{"compound": "free-standing θ-Al2O3(001) slab (C2/m) with 6 cation layers", "system": "Miller indices referred to a 11.8 × 2.9 × 5.6 Å cell, 2×1 surface cell, 2 HF adsorbed per 34 Å² cell on each surface", "method": "one-shot HSE06 on r2SCAN+rVV10 orbitals and geometries", "remark": "not checked against measurements; sensitive to the arrangement of H; the k-mesh can miss a band edge", "electron affinity (from the bulk band edge, mean of both faces) [eV]": 2.50}
{"compound": "dissociation of adsorbed SiF2CH3 into adsorbed SiFCH3 and F on W(110)", "method": "harmonic transition-state theory on RPBE//rev-vdW-DF2", "log10 of the forward rate constant in s⁻¹ (200 °C)": 7.4, "log10 of the forward rate constant in s⁻¹ (300 °C)": 8.4, "log10 of the forward rate constant in s⁻¹ (400 °C)": 9.1, "log10 of the backward rate constant in s⁻¹ (300 °C, per site at unit coverages)": 9.7}
{"compound": "baddeleyite-type HfO2", "system": "Pd on the Hf site, total magnetization (μB): 2 for q = +2, 1 for q = +1", "method": "HSE06", "remark": "the host also self-traps holes; such energies were too low in their lab check", "vertical photoionization energy (hole release from charge +2) [eV]": 1.18}
{"compound": "perovskite-phase BaSnO3", "system": "(111) film at 0% biaxial strain, space group Pm-3m, pseudocubic axes a ≤ b ≤ c", "method": "PBEsol on r2SCAN+rVV10 geometries", "remark": "this method missed its lab check", "optical permittivity along a": 4.95, "optical permittivity along b": 4.95, "optical permittivity along c": 4.95}
{"compound": "one Bi atom on free-standing monolayer h-BN with a single B vacancy whose 3 rim atoms are replaced by O", "system": "where it lands, in a periodic sheet of 71 atoms", "method": "HSE06+rVV10 on r2SCAN+rVV10 geometries", "highest filled level relative to the vacuum (on the atom's side) [eV]": -5.42, "lowest empty level relative to the vacuum (on the atom's side) [eV]": -2.78}
{"compound": "reaction GeBr3I⁺(g) → GeBr3(g) + I⁺(g)", "method": "ωB97M-V//ωB97X-D3(BJ)", "remark": "not checked against measurements", "dissociation energy at 0 K [eV]": 2.92}
{"compound": "B-doped, O-deficient anatase TiO2 (2 B_Ti + 1 V_O in 8 f.u.)", "system": "lowest-energy arrangement identified, zero stress, space group P1, ideal anatase setting with a ≤ b, monodomain, clamped (constant-strain) response at 0 K", "method": "r2SCAN+rVV10 with PBEsol's Born charges and ε∞", "remark": "this method missed its lab check; the anatase cell is probably only metastable", "permittivity between fields of ±1 MV/cm (along a)": 37.6, "polarization induced by 1 MV/cm (along a, in the stiffer sense) [μC/cm²]": 3.17, "energy density stored at 1 MV/cm (along a, in the stiffer sense) [J/cm³]": 1.56, "polarization induced by 1 MV/cm (along a, in the softer sense) [μC/cm²]": 3.31, "energy density stored at 1 MV/cm (along a, in the softer sense) [J/cm³]": 1.65}
{"compound": "clean Ir(111)", "system": "C atom (bonded to H, 2 C and Pt, and to Ir of the surface) of intact adsorbed Pt(MeCp)Me3, coverage 0.98 × 10¹⁴ cm⁻²", "method": "PBEsol ΔSCF on r2SCAN+rVV10 geometries", "remark": "not checked against measurements", "core-level C 1s binding-energy shift (relative to C bonded to H, 2 C and Pt in gaseous Pt(MeCp)Me3, 1.41, 1.43 and 2.33 Å from its heavy neighbours, after adding the adsorbate-free surface's work function) [eV]": -0.30}
{"compound": "gas-phase dissociation InMe3(C2H4) → InMe3 + C2H4", "method": "PBE0-D3(BJ)//ωB97X-D3(BJ)", "remark": "not checked against measurements", "bond dissociation energy at 0 K [eV]": 0.27}
{"compound": "the gas-phase ion-pair formation e⁻ + SnFBr3 → SnFBr2⁺ + Br⁻ + e⁻", "method": "PBE0-D3(BJ)//ωB97X-D3(BJ)", "remark": "not checked against measurements", "thermochemical threshold energy at 0 K [eV]": 8.39}
{"compound": "(Y,Sc):HfO2, tetragonal P42/nmc, 6.25% Y plus 6.25% Sc cation-site substitution with compensating vacancies on 3.12% of O sites", "system": "zero external stress, random alloy modelled by one Hf28Y2Sc2O62 SQS", "method": "HSE06 on r2SCAN+rVV10 geometries", "remark": "not checked against measurements; the tetragonal cell is distorted, and is tetragonal only on average", "highest filled level relative to the polar Pca21 phase's (aligned at the anions) [eV]": -0.11, "lowest empty level relative to the polar Pca21 phase's (aligned at the anions) [eV]": 0.61}
{"compound": "Fe", "space_group": "Im-3m", "system": "interstitial C, ferromagnetic, under 1 bar each of CH4 and H2, if no compound forms", "method": "r2SCAN on rescaled RPBE geometries", "remark": "the same calculation in RPBE missed its lab check on heats of solution; this functional tends to overestimate metals' moments", "log10 of the solubility in C atoms per host atom (100 °C)": -13.8, "log10 of the solubility in C atoms per host atom (400 °C)": -5.1}
{"compound": "the gas-phase reaction AlFCl2 → AlCl2 + F", "method": "a collision-limit estimate on PBE0-D3(BJ)", "remark": "not checked against measurements", "log10 of an upper bound on the high-pressure rate constant in s⁻¹ (200 °C)": -50.5, "log10 of an upper bound on the high-pressure rate constant in s⁻¹ (300 °C)": -38.7, "log10 of an upper bound on the high-pressure rate constant in s⁻¹ (400 °C)": -30.4}
{"compound": "gas-phase reaction Al(C2H5)2Cl → Al(C2H5)Cl + C2H5", "method": "r2SCAN-D4//PBE0-D3(BJ)", "remark": "not checked against measurements", "reaction enthalpy at 298 K [kJ/mol]": 290.4}
{"compound": "dissociative ionization of gas-phase Si(SiH3)Cl2 by electron impact to give Si(SiH3)Cl⁺ + Cl + 2e⁻", "method": "r2SCAN-D4//ωB97X-D3(BJ)", "remark": "not checked against measurements", "thermochemical threshold energy at 0 K [eV]": 11.83}
{"compound": "monoclinic ZrO2", "space_group": "P21/c", "system": "interstitial H next to interstitial H, charge -1, spin 1/2, about C1 symmetry, nucleus: Zr with 7 O at 2.08 to 2.26 Å, 3.24 Å from the atom with the most spin", "method": "r2SCAN on HSE06 geometries", "remark": "hardly checked against measurements for such a metal; this charge is never the stable one; the orbital term is left out, and may be large; the isotropic part lacks core polarization; in a test radical the isotropic part was over 25% off the all-electron value", "axial ⁹¹Zr hyperfine coupling b (A∥ = a + 2b) [MHz]": -4.90}
{"compound": "clean Mo(110)", "system": "MoO2Cl2 adsorbed, 10 Pa gas pressure, 1.12 nm² cell", "method": "transition-state theory on rev-vdW-DF2//r2SCAN+rVV10", "remark": "this method missed its lab check on desorption; a structure isn't fully relaxed; the adsorbed molecule has a nearly broken bond", "log10 of the equilibrium fractional coverage by the intact molecule, ignoring reactions (250 °C)": 0.0}
{"compound": "a-InGaZnO4 (low density, 5.53 g/cc)", "system": "O atom (bonded to 1 In, 1 Ga and 2 Zn; 2.68 Å from the defect) at interstitial H (charge -1; as a hydroxyl; nearest metals In at 2.5 Å, Ga at 2.6 Å, In at 2.8 Å, In at 2.8 Å and Zn at 2.9 Å)", "method": "r2SCAN", "remark": "not checked against measurements; a learned potential made the glass; it may ionize in a larger cell; metals trap two of the electrons, and in HSE06 such forms are almost never as stable as charge +1; without the cell's charged background, about 0.2 eV higher per unit of positive charge; with the core hole its sign may differ", "initial-state O 1s binding-energy shift (relative to its element's mean in the defect-free film) [eV]": -0.18, "initial-state O 1s binding-energy shift (relative to the same atom without the defect) [eV]": -0.27}
{"compound": "isolated neutral Si–Se diatomic system", "system": "lowest-lying state found, measured from the free-atom dissociation limit", "method": "scalar-relativistic r2SCAN", "remark": "not checked against measurements", "interaction energy (0.5 Å apart) [eV]": 967.6, "interaction energy (0.6 Å apart) [eV]": 550.2, "interaction energy (0.7 Å apart) [eV]": 316.9, "interaction energy (0.8 Å apart) [eV]": 192.8, "interaction energy (0.9 Å apart) [eV]": 123.4, "interaction energy (1 Å apart) [eV]": 81.25}
{"compound": "aqueous conversion of [Cu(NH3)3(H2O)2]²⁺ (square pyramidal, doublet) to [Cu(NH3)3(H2O)3]²⁺ (octahedral, doublet)", "system": "balanced with H2O(l)", "method": "r2SCAN-D4/SMD//B3LYP-D4 with no outer waters", "remark": "not checked against measurements", "standard Gibbs energy change at 25 °C [kJ/mol]": 2.7}
{"compound": "amorphous In-Ga-Zn-O (In:Ga:Zn = 2:1:1)", "system": "O atom (neighbours Ga at 1.92 Å (which has 3 O), In at 2.15 Å (5 O), In at 2.23 Å (6 O), In at 2.39 Å (6 O); 3.2 Å from the defect) at an O vacancy (charge 0; the missing O was bonded to 1 In, 1 Ga and 1 Zn; nearest metals Ga at 1.5 Å, In at 1.9 Å, Zn at 2.5 Å, Ga at 3.4 Å and Zn at 3.5 Å)", "method": "LAK ΔSCF on r2SCAN geometries", "remark": "not checked against measurements; a learned potential made the glass", "core-level O 1s binding-energy shift (relative to its element's mean in the defect-free film) [eV]": -0.48}
{"compound": "amorphous In-Ga-Zn-O (In:Ga:Zn = 1:4:1)", "system": "O atom (neighbours Ga at 1.91 Å (which has 4 O), Ga at 2.16 Å (5 O), In at 2.21 Å (5 O), In at 2.23 Å (6 O); 3.27 Å from the defect) at an O vacancy (charge +1; the missing O was bonded to 1 In, 2 Ga and 1 Zn; nearest metals In at 2.1 Å, Ga at 2.4 Å, Zn at 2.6 Å, Ga at 2.8 Å and Zn at 3.2 Å)", "method": "r2SCAN", "remark": "a learned potential made the glass; this form is never the stable one in HSE06", "net s spin on the atom (in its PAW sphere) [electrons]": 0.010, "net p spin on the atom (in its PAW sphere) [electrons]": 0.097}
{"compound": "4H-CSi", "system": "B on the C site, 1×10²⁰ cm⁻³ defects of charge -1 on quasi-cubic C sites of the 4H lattice, ignoring scattering by free carriers", "method": "HSE06 (partly with r2SCAN force constants) + T-matrix and Boltzmann transport", "remark": "the same calculation in r2SCAN missed its lab check on dopants that give free carriers; the change in the bonds probably reaches beyond the atoms calculated", "mean phonon-defect scattering rate from the mass change alone (2 THz) [ns⁻¹]": 0.00013, "mean phonon-defect scattering rate from the mass change alone (3 THz) [ns⁻¹]": 0.00065, "mean phonon-defect scattering rate from the mass change alone (4 THz) [ns⁻¹]": 0.0021, "mean phonon-defect scattering rate from the mass change alone (6 THz) [ns⁻¹]": 0.012, "mean phonon-defect scattering rate from the mass change alone (8 THz) [ns⁻¹]": 0.048, "mean phonon-defect scattering rate from the mass change alone (12 THz) [ns⁻¹]": 0.083}
{"compound": "rutile TiO2/HfO2 (001) superlattice", "system": "7 and 1 cation planes in turn, stress-free, space group Pmna, the ideal rutile cell's axes a ≤ b", "method": "LDA", "remark": "the same calculation in PBEsol on the r2SCAN+rVV10 structure missed its lab check", "optical permittivity along a": 6.91, "optical permittivity along b": 6.91, "optical permittivity along c": 8.13}